DFT results

Crystal, Symmetry, Theory, Electronic DOS in a window of about ±0.2 eV centered on the Fermi energy [states/eV per atom], Spin polarization ratio near the Fermi energy [%]
NiAgCu2, R3m, HISS, 0.229, -10.75